CdAg3 (No. 139)
functional: phonons alone in PBEsol, at 300 K, with spin-orbit coupling
ρph(300 K) with SOC: 2.76 uOhm cm
electron mean free path λ at 300 K (with SOC): 31.5 nm

AlIr3Y2 (No. 166)
functional: phonons alone in PBEsol, at 300 K, with spin-orbit coupling
ρph(300 K) with SOC: 42.14 uOhm cm
electron mean free path λ at 300 K (with SOC): 4.4 nm

Pb3CuZr5 (No. 193)
functional: phonons alone in PBEsol, at 300 K, with spin-orbit coupling
ρph(300 K) with SOC: 85.95 uOhm cm
electron mean free path λ at 300 K (with SOC): 2.5 nm

Ag3Pt (No. 221)
functional: phonons alone in PBEsol, at 300 K, with spin-orbit coupling
ρph(300 K) with SOC: 3.25 uOhm cm
electron mean free path λ at 300 K (with SOC): 34.7 nm

HfSc2N3 (No. 164)
functional: phonons alone in PBEsol, at 300 K, with spin-orbit coupling
ρph(300 K) with SOC: 12.58 uOhm cm
electron mean free path λ at 300 K (with SOC): 12.2 nm

GaRhTa (No. 189)
functional: phonons alone in PBEsol, at 300 K, with spin-orbit coupling
ρph(300 K) with SOC: 77.07 uOhm cm
electron mean free path λ at 300 K (with SOC): 3.3 nm

Ta2Si (No. 140)
functional: phonons alone in PBEsol, at 300 K, with spin-orbit coupling
ρph(300 K) with SOC: 39.76 uOhm cm
electron mean free path λ at 300 K (with SOC): 6.8 nm

C15 Bi2K
functional: phonons alone in PBEsol, at 300 K, with spin-orbit coupling
ρph(300 K) with SOC: 42.17 uOhm cm
electron mean free path λ at 300 K (with SOC): 5.3 nm

Ir8Ta (No. 139)
functional: phonons alone in PBEsol, at 300 K, with spin-orbit coupling
ρph(300 K) with SOC: 22.13 uOhm cm
electron mean free path λ at 300 K (with SOC): 4.9 nm